Formula & Space group & Case & Functional & Remark & Result & measured \\
\hline
MnPd₃Ge₂ & Pnma & (012) face & r2SCAN & - & WF 4.3 eV & - \\
CuHg₂InSe₄ & I4̄2m & temperature: 300 & Boltzmann equation in r2SCAN & - & r2SCAN average phonon linewidth-to-frequency ratio at 300 K 5.0 %; proportion of the phonon thermal conductivity due to interband tunnelling at 300 K in r2SCAN 7.82 % & - \\
Ti₅NbC₃ & C2/m & - & r2SCAN+rVV10 & the magnetic order is undecided & largest local moment 0.07 μB; volume magnetization μ_0M 0.04 T; magnitude of the spin polarization at the Fermi level 23 %; energy of the lowest non-ferromagnetic order relative to the ferromagnetic state 3 meV per magnetic atom & - \\
CdZn₂Te₃ & Imm2 & - & r2SCAN+rVV10 & - & V/N 30 A^3/atom & - \\
copper indium ditelluride & I4̄2d & - & strained cells' stresses (r2SCAN+rVV10) & - & P-wave modulus (AMSET input) 81 GPa & - \\
UPd₆Cu & P4/mmm & - & Meep, on r2SCAN & - & polarization extinction ratio (PER) of the wire grid at 193 nm 14.6 dB; wire-grid polarizer transmittance at 193 nm 28 % & - \\
AgZn₂InS₄ & Pmn2₁ & temperature: 900, bands: hse06, carriers: holes, doping: 19 & AMSET without the carriers' screening of phonons (r2SCAN's bands fitted to HSE06's, with spin-orbit coupling) & - & μ_p at 900 K from AMSET 3 cm²/Vs; hole mobility μ_h at 900 K along the second-highest-mobility axis (AMSET) 3 cm²/Vs; polar optical phonon (POP) fraction of intrinsic hole scattering at 900 K 94 %; Fröhlich scattering rate for holes in the pristine material at 900 K 369.0 per ps; hole drift mobility μ computed using AMSET at a carrier density of 10¹⁹ cm⁻³ and 900 K 3 cm²/Vs; AMSET electrical conductivity at 900 K for a hole concentration of 10¹⁹ cm⁻³ 5 S/cm & - \\
In3AsSe2S & Pmn21 & (100) surface & r2SCAN+rVV10 & - & surface energy per unit area 0.6 J/m^2 & - \\
WC-type molybdenum mononitride & - & - & r2SCAN & - & second-highest principal plasma energy divided by the highest 0.85; solar absorption efficiency of a flat surface 33 %; visible light transmission (VLT) at 10 nm film thickness 54 %; LSPR quality factor −ε′/ε″ (λ = 532 nm) 0.00; R(532 nm) 37 %; reflectance contrast between polarisations at 532 nm 18 points & - \\
Tb₅Ga₂Bi₂ & Cmce & - & PBEsol & - & bulk modulus B 64 GPa & - \\
Ca₅Sn₂ & Cccm & - & r2SCAN & - & formation energy per atom -0.6 eV/atom & - \\
MgZn₂P₂ & P4₂/nmc & temperature: 300 & r2SCAN+rVV10 & - & r2SCAN Boltzmann-transport lattice thermal conductivity κ_l along the best-conducting direction at 300 K 2.11 W m⁻¹ K⁻¹; average lattice thermal conductivity κ_L at 300 K without isotope scattering (Boltzmann transport equation, r2SCAN) 2.13 W m⁻¹ K⁻¹; four-phonon scattering fraction for heat-carrying modes at 300 K from the Boltzmann transport equation with r2SCAN 9.0 %; phonon MFP at 50% of cumulative κ_L at 300 K from the Boltzmann transport equation with r2SCAN 44.1 nm; κ_L along a at 300 K (BTE, r2SCAN) 2.11 W m⁻¹ K⁻¹; κ_ph(300 K) parallel to b from the Peierls–Boltzmann equation at the r²SCAN level 2.11 W m⁻¹ K⁻¹ & - \\
ZnCrP₂O₇ & P2₁/c & temperature: 300, grain: 50 & Boltzmann equation in r2SCAN+U & without scattering by spins & orientation-averaged phonon thermal conductivity at T = 300 K from r²SCAN+U Boltzmann transport calculations 2.29 W m⁻¹ K⁻¹; r2SCAN+U BTE phonon thermal conductivity κ_ph in the direction of poorest heat conduction at 300 K 1.32 W m⁻¹ K⁻¹; ratio of maximum to minimum directional lattice thermal conductivity at 300 K from the Boltzmann transport equation with r2SCAN+U 2.31; average κ_lat (r2SCAN+U, 300 K, grain size 50 nm) 1.8 W m⁻¹ K⁻¹ & - \\
TaRhSn & F4̄3m & temperature: 600, carriers: holes, doping: 19 & AMSET, without screening, in r2SCAN & - & μ_p at 600 K from AMSET 16 cm²/Vs; p-type Seebeck coefficient S (10¹⁹ cm⁻³, 600 K, AMSET) 616 μV/K; p-type PF_max (AMSET, 600 K) 107.0 μW/(cm K²) & - \\
aluminium monosulfide & R3m & - & r2SCAN & - & bulk modulus B 25 GPa & - \\
GdCuO2 & R-3m & - & r2SCAN & - & V/N 16 A^3/atom & - \\
La₆Pd₁₃Zn₄ & Im3̄m & - & r2SCAN & - & formation energy per atom -0.8 eV/atom & - \\
CrAsSe3 & C2/m & - & r2SCAN+rVV10 & - & rigidity modulus 13 GPa; Young modulus 34 GPa & - \\
W5N6 & P63/mcm & - & r2SCAN+rVV10 & - & net spin moment 0.0 μB per atom & - \\
BaCaGe & Pnma & (101) face & r2SCAN & - & ionization energy 2.3 eV & - \\
Sc₅SbTe₅ & C2/m & - & r2SCAN+rVV10, from the optical spectrum & - & plasma frequency of the Drude term 3.13 eV & - \\
YAP (yttrium monoaluminate) & - & - & Boltzmann equation in r2SCAN & - & Wigner coherence term as a fraction of the total lattice thermal conductivity at 300 K (r2SCAN, Boltzmann transport) 5.36 %; anisotropy factor κ_lat(max)/κ_lat(min) at T = 300 K from the BTE with the r2SCAN meta-GGA 1.26; lowest directional κ_L at 300 K (r2SCAN, phonon BTE) 9.74 W m⁻¹ K⁻¹; average relative linewidth ⟨Γ/ω⟩ at 300 K from the r2SCAN phonon Boltzmann equation 1.53 %; average lattice thermal conductivity at 300 K (r2SCAN) 11.29 W m⁻¹ K⁻¹ & thermal conductivity 11 W/(m K) (orthorhombic, single crystal, 300 K, undoped) \\
Li2CaUF8 & I-4 & - & r2SCAN+U & - & formation energy per atom -3.8 eV/atom & - \\
Sr₂Ti₃O₈ & C2/m & - & HSE06 & - & computed lowest direct bandgap 4.66 eV & - \\
CdGaSbTe & R3m & carriers: electrons & HSE06 & - & effective mass m* of electrons along the axis of smallest mass from the HSE06 hybrid functional 0.04 m₀; m_e* (HSE06, heaviest direction) 0.07 m₀; assured electron density-of-states effective mass (HSE06) 0.04 m₀; HSE06 Fermi surface complexity factor for electrons 0.9; assured Fermi surface complexity factor for electrons from HSE06 0.9; smallest HSE06-calculated vertical energy difference between the electron band and the next band near the CB edge 1.34 eV & - \\
Hf3Ga3C & Fd-3m & - & r2SCAN & - & net spin moment 0.0 μB per atom & - \\
RaTiO₃ & Amm2 & - & r2SCAN with independent particles and HSE06's gap, at long wavelengths & - & zero-frequency birefringence at the independent-particle level 0.097; index of refraction n(λ → ∞) at the independent-particle level 2.16 & - \\
Pr12Ni6Ge & Im-3 & - & isotropic Eliashberg theory in PBEsol & - & isotropic Eliashberg T_c 4.0 K & - \\
strontium scandate & Cmcm & - & HSE06 & - & lattice thermal conductivity along the most conductive direction at 300 K from the Boltzmann transport equation with HSE06 10.72 W m⁻¹ K⁻¹ & - \\
beta-zinc diphosphate & - & - & HSE06 & - & net spin moment 0.0 μB per atom & - \\
β-pentalithium aluminate & - & - & r2SCAN & - & net spin moment 0.0 μB per atom & - \\
TbAl₃B₄O₁₂ & R32 & temperature: 300, mass of: Al, mass: 69.7 & Boltzmann equation in PET-OMat, on a structure that the potential relaxed and DFT didn't, with Al's mass set to 69.7 & - & average κ_L at 300 K (MLIP, BTE, one element's mass modified) 7.49 W m⁻¹ K⁻¹; maximum directional κ_lat at T = 300 K from the phonon BTE with an ML potential and an artificial mass for one element 8.43 W m⁻¹ K⁻¹; lattice thermal conductivity along the least conductive direction at 300 K (BTE, machine-learned potential, atomic mass of one element changed) 7.02 W m⁻¹ K⁻¹; κ_L,max/κ_L,min at 300 K with the mass of one element altered (MLIP, BTE) 1.20; mean lattice thermal conductivity κ_l at 300 K from Boltzmann transport using an ML potential, with all elements monoisotopic and one assigned a different mass 7.53 W m⁻¹ K⁻¹; average phonon linewidth-to-frequency ratio at 300 K from the Boltzmann transport equation using a machine-learned potential with the mass of one element altered 1.31 % & - \\